We ran r2SCAN+rVV10 on 1T-NbSe2 (space group P-3m1) and found that its E_form is -0.96 eV/atom.